Calculated properties

When a C dangling bond (backed by three Si) near the interface of SiO2 on the polar faces of 4H-SiC (model 2) (0.8 Å into the 4H-SiC from interface 2, the C face, (000-1), of 4H-SiC against SiO2, total charge 0, reaction: C• + H2 → C-H + H) is calculated with HISS (remark: one path at one site in one model; the same calculation in HSE06 missed its lab check), the reverse activation energy is 0.34 eV. We ran RPBE//r2SCAN+rVV10 on the etch step (*Si)GeF3 + HF(g) → *SiH + GeF4(g) (HF breaking the last Ge-Si back bond; once the site has reacted with 2 HF) on Si0.5Ge0.5(100)-(2×1), with one H on each dimer atom (at the Ge that starts bonded to F at 1.73, F at 1.75, F at 1.75 and Si at 2.39 Å, whose 2.39 Å bond breaks, 1.22 nm² cell) (remark: r2SCAN+rVV10 missed its lab check on barriers; may include the relief of strain in an etched pit; one random arrangement of the alloy) and found that its reverse barrier height measured from the adsorbed product state is 2.13 eV. We ran RPBE//r2SCAN+rVV10 on the etch step (*N)3Si(NH2) + HCl(g) → (*N)2SiCl(NH2) + *NH (HCl breaking the Si-N back bond) on amorphous Si3N4 with 4.3 NH2 and 4.3 NH per nm² (at a site where one Si atom starts bonded to N at 1.73, N at 1.73, N at 1.79, N at 1.79 Å, 1.16 nm² cell) (remark: r2SCAN+rVV10 missed its lab check on barriers; a higher saddle may lie on the way; its edge-sharing tetrahedra may be unusually reactive; one patch of a glass that a learned potential made; one site of one small amorphous model; the saddle covers only a later part of the step; the saddle covers only part of the step; the surface is metastable, as it has a lower form) and found that its reverse activation energy is -0.01 eV. When an O vacancy near the interface of orthorhombic Hf0.5Zr0.5O2(100) on amorphous SiO2 (1.8 Å into the amorphous SiO2 from interface 1, total charge 0, reaction: Si-Si + HF → Si-F + H-Si) is calculated with HSE06 (remark: one path at one site in one model; an end point may not be fully relaxed; may include a change elsewhere in the stack; the path dips below its end; the products have a lower arrangement; not checked against measurements), the reverse activation energy is 1.82 eV and the energy difference between final and initial states, E_f − E_i is -0.09 eV. When a Si dangling bond (backed by one Ge, one O and one Si) near the interface of SiO2 on Si0.5Ge0.5(001) strained to Si (0.7 Å into the Si0.5Ge0.5 from interface 2, total charge -1, reaction: Si-H + H in a bond of the channel → bare Si + H2) is calculated with HSE06 (remark: one path at one site in one model; the bonds that change differ from those named; the products have a lower arrangement; this method missed its lab check), the reverse activation energy is 0.19 eV and the energy difference between final and initial states, E_f − E_i is 1.03 eV. When the ligand transfer O* + TiF4 → O-TiF3* + F*, which hands F to a top Al atom (originally bonded to 3 O) on bare amorphous Al2O3 (1.11 nm² cell) is calculated with rev-vdW-DF2//r2SCAN+rVV10 (remark: not checked against measurements; a higher saddle may lie on the way; includes a rearrangement of the surface; one patch of a glass that a learned potential made), the reverse activation energy is 0.56 eV. We ran HISS on an O vacancy near the interface of GeO2 on Ge(001) (2.1 Å into the amorphous GeO2 from interface 1, total charge 0, reaction: Ge-Ge + HF → Ge-F + H-Ge) (remark: one path at one site in one model; not checked against measurements) and found that its reverse activation energy is 1.77 eV. When the reaction O-H* + Ti(NMe2)4 → O-Ti(NMe2)3* + HNMe2 (first ligand exchange) on GaN(0001) with OH on 75% and H2O on 25% of the top-layer Ga atoms (lateral cell area of 1.05 nm²) is calculated with HSE06-D3(BJ)//r2SCAN+rVV10 (remark: r2SCAN+rVV10 missed its lab check on barriers; a higher saddle may lie on the way; other bonds change too; the polar slab has an unscreened field; the saddle covers only a later part of the step; the saddle covers only part of the step; the saddle may be that of another motion), the activation energy of the reverse reaction starting from the adsorbed products is 0.42 eV. When the etch step (*Si)2(*SiBr)SiBr + F(g) → (*Si)2SiBrF + *SiBr• (F• breaking the Si-Si dimer bond) on Si(100)-(2×1) surface with every surface dimer terminated by one Br per atom (A = 1.18 nm² per surface cell) is calculated with rev-vdW-DF2//r2SCAN+rVV10 (remark: r2SCAN+rVV10 missed its lab check on barriers; a barrierless path may exist; a lower path may exist; its electronic state is in doubt; other bonds change too; semilocal DFT tends to lower or remove radicals' barriers; the etchant has already bound at the start; the path was followed in a higher electronic state; the saddle covers only part of the step; the saddle may be that of another motion), the reverse activation energy is 0.28 eV. When Si dangling bond with two Si and one O back bonds near the Si(001)/HfSiO4 interface (0.7 Å into the Si from interface 1, the upper (001) face of Si against HfSiO4, total charge 0, reaction: Si-H + HCl → Si-Cl + H2) is calculated with RPBE (remark: one path at one site in one model; the products have a lower arrangement; not checked against measurements), the reverse activation energy is 1.28 eV and the energy difference between final and initial states, E_f − E_i is -0.70 eV. When the reaction Zr-O-H* + InMe3 → Zr-O-InMe2* + CH4 (next cycle's ligand exchange; following O-H* + ZrCl4 → O-ZrCl3* + HCl and then O-ZrCl3* + H2O → O-ZrCl2(OH)* + HCl and then O-ZrCl2(OH)* + H2O → O-ZrCl(OH)2* + HCl and then O-ZrCl(OH)2* + H2O → O-Zr(OH)3* + HCl; the grafted Zr is bonded to one O and one OH of the surface) on hydroxylated α-cristobalite SiO2(101) (single silanols, 4.9 OH/nm²) (lateral cell size 1.63 nm²) is calculated with r2SCAN+rVV10 (remark: this method missed its lab check on barriers; other bonds change too), the E_a,rev (from adsorbed products) is 1.50 eV. We ran ωB97M-V//r2SCAN+rVV10 on the etch step *In + *OH + HBr(g) → *In-Br + H2O(g) (HBr turning OH into H2O, with its Br going to In; once the site has reacted with 1 HBr) on adsorbate-free amorphous InGaZnO4 (A = 1.16 nm² per surface cell) (remark: not checked against measurements; one patch of a glass that a learned potential made; other bonds change too; the path doesn't form the gaseous product; the reference surface relaxed to a lower form) and found that its E_a,rev (from the adsorbed products) is 1.58 eV. We ran r2SCAN+rVV10 on the •Si≡Si3 defect near the SiO2/Si(001) interface in model 3 (0.8 Å into the Si from interface 2, total charge 0, reaction: Si• + NH3 → Si-NH2 + H) (remark: one path at one site in one model; the bonds that change differ from those named; the released atom ends up bonded, not free; the products have a lower arrangement; not checked against measurements) and found that its reverse activation energy is 0.74 eV. When the •Si≡Si3 defect near the Al2O3/Si(001) interface (0.9 Å into the Si from interface 1, the upper (001) face of Si against Al2O3, total charge +1, reaction: Si-H → bare Si + H in a nearby bond) is calculated with HSE06 (remark: one path at one site in one model; the products have a lower arrangement; this method missed its lab check), the reverse activation energy is 0.46 eV. We ran r2SCAN+rVV10 on the reaction NH3(g) + H* → NH2* + H2(g) (exchange with a surface group; the molecule's H atom bonds to the surface group's H atom, and the rest of the molecule stays on the surface) at a surface In atom on InN(0001):H (θ_H = 0.75 ML, cell area 1.30 nm²) (remark: not checked against measurements; a higher saddle may lie on the way; the barrier may be largely the molecule's release from another site; the saddle covers only a later part of the step; the saddle covers only part of the step; the saddle may be that of another motion) and found that its activation energy of the reverse reaction starting from the adsorbed products is 0.35 eV.